Simulation summary

HSE06-D3(BJ) run on α-cristobalite SiO2(101) with 4.9 single silanols per nm², band of the Si-O stretch of OH bonded to Si (mixed with the bend of OH bonded to Si; motion of the slab's own bonds; the higher in wavenumber of 2 such; 4 modes per cell), 1.6 nm² cell finished: mean length of the stretching bonds = 1.626 Å